WB2S4 (space group P-3m1, trigonal) / r2SCAN+rVV10 / net moment: 0.00 μB/atom
LaSn6Ru3IrTe6 (space group R3) / r2SCAN / net moment: 0.00 μB/atom
hafnium vanadium fluoride HfVF6 (space group Fm-3m, cubic) / r2SCAN (remark: the magnetic order is undecided) / net moment: 0.38 μB/atom
TiWN2 (space group P63/mmc) / PBEsol / net moment: 0.00 μB/atom
Mg7MnO6(AsO4)2 (space group P3, trigonal) / r2SCAN+U+rVV10 / net moment: 0.00 μB/atom
lithium copper fluoride LiCuF4 (space group I4/mcm, tetragonal) / r2SCAN / net moment: 0.00 μB/atom
HfSeS (space group P21/m, monoclinic) / r2SCAN+rVV10 / net moment: 0.00 μB/atom
intermetallic Na7Ca2Pd (space group P4/mmm, tetragonal) / r2SCAN / net moment: 0.00 μB/atom
RbNbO3 (space group Cc) / r2SCAN / net moment: 0.00 μB/atom
gallium aluminum oxide Ga2Al3O8 (space group C2/m, monoclinic) / r2SCAN / net moment: 0.08 μB/atom
Si(CN2)2 (silicon dicarbodiimide) (space group P-4n2, tetragonal) / rev-vdW-DF2 / net moment: 0.00 μB/atom
barium molybdenum nitride BaMo4N5 (space group P4/mmm, tetragonal) / r2SCAN / net moment: 0.00 μB/atom
RbSb2O4(PO4) (space group C2/c, monoclinic) / r2SCAN / net moment: 0.00 μB/atom
CuCdBeAlTe4 (space group I-4, tetragonal) / r2SCAN+rVV10 / net moment: 0.00 μB/atom
ordered W0.5Mo0.5S4 (space group P1, triclinic) / vdW-DF-cx / net moment: 0.00 μB/atom
intermetallic Ta2Os3IrZn2 (space group P4/mmm, tetragonal) / r2SCAN / net moment: 0.00 μB/atom